Compound	Symmetry	Case	Functional	Remark	Energy of formation [eV per atom]	expt.
TaS5	P21/m	sheet, 1 layer	r2SCAN+D3(BJ)	-	-0.57	-
TiCuGa	P-62m	-	HSE	-	-0.28	-
MgNi$_{4}$Ga$_{3}$	R$\bar{3}$m, No. 166	-	HSE	doubtful: it includes the strain energy of another functional's geometry	-0.42	-
RuCo$_{2}$Ni$_{3}$Al$_{6}$	Pmm2, No. 25	-	HSE	-	-0.71	-
GaAl$_{7}$Sb$_{4}$As$_{4}$	Pmm2, No. 25	-	SevenNet-l3i5 (machine-learned potential)	-	-0.29	-
TiRuO$_{3}$	P2$_{1}$/m, No. 11	-	rev-vdW-DF2	doubtful: it includes the strain energy of another functional's geometry	-1.98	-
Mo$_{3}$Al$_{8}$	C2/m, No. 12	-	LDA	doubtful: it includes the strain energy of another functional's geometry	-0.33	-
Ti2Co3NiSi4	C222	-	r²SCAN	-	-0.57	-
Au$_{2}$Ag	Cmcm, No. 63	-	HSE	doubtful: it includes the strain energy of another functional's geometry	-0.05	-
Hf$_{5}$In	P$\bar{6}$2m, No. 189	-	MACE-MPA-0 (machine-learned potential)	-	-0.06	-
Co$_{2}$Ni$_{5}$Pt$_{3}$Cu$_{6}$	P1, No. 1	-	r²SCAN	doubtful	-0.02	-
SrYSe$_{2}$F	P4/nmm, No. 129	-	mBEEF	doubtful: it includes the strain energy of another functional's geometry	-2.72	-
BaPb$_{2}$Br$_{3}$I$_{3}$	P$\bar{6}$, No. 174	-	GGA-PBEsol	-	-1.35	-
Ba5Ga2Al3Sn	P-6m2	-	r²SCAN	-	-0.54	-
YScTa$_{2}$N$_{4}$O$_{2}$	Cm, No. 8	-	MACE-MPA-0 (machine-learned potential)	-	-1.95	-
Al4PAsSb2	Amm2	-	HSE	-	-0.42	-
Pd$_{3}$AuZn$_{4}$	P4/mmm, No. 123	-	r²SCAN	-	-0.50	-
Be2CdSe3	Cc	-	HSE	-	-0.83	-
YHf5N6	C2/m	-	vdW-DF-cx	doubtful: it includes the strain energy of another functional's geometry	-2.16	-
LiBa$_{4}$Bi$_{3}$O$_{12}$	Im$\bar{3}$m, No. 229	-	optB88-vdW	doubtful: it includes the strain energy of another functional's geometry	-2.00	-
ScZrPtPd	F-43m	-	HSE	doubtful: it includes the strain energy of another functional's geometry	-1.06	-
Y$_{2}$InN	Cmcm, No. 63	-	LDA	doubtful: it includes the strain energy of another functional's geometry	-1.42	-
Ba$_{3}$Pd$_{2}$Ga$_{2}$	Immm, No. 71	-	r2SCAN+SOC	doubtful: it includes the strain energy of another functional's geometry	-0.57	-
magnesium nitride	R$\bar{3}$c, No. 167	-	LDA	doubtful: it includes the strain energy of another functional's geometry	-1.14	Mg3N2 (Ia-3): formation enthalpy = -110.24 kcal/mol (298.15 K)
ZrCoZn4	Pmma	-	PET-OMat-S (machine-learned potential)	-	-0.19	-
FrPbCO$_{3}$F	P$\bar{6}$m2, No. 187	-	MS-B86bl	doubtful: it includes the strain energy of another functional's geometry	-1.63	-
ScGe	I41/amd	-	HSE	doubtful: it includes the strain energy of another functional's geometry	-0.88	-
FrK2F3	P-3m1	-	PET-MAD-S 1.6 (machine-learned potential)	-	-2.84	-
Y2Rh2In	Immm	-	WC	doubtful: it includes the strain energy of another functional's geometry	-0.78	-
MgRh$_{4}$Se$_{8}$	F$\bar{4}$3m, No. 216	-	PET-MAD-S 1.6 (machine-learned potential)	-	-0.57	-
Hf$_{2}$TaSe$_{3}$Te$_{3}$	Cm, No. 8	-	rVV10	-	-0.81	-
Y$_{2}$Pd$_{5}$SiGe	P4mm, No. 99	-	MS-PBEl	doubtful: it includes the strain energy of another functional's geometry	-0.94	-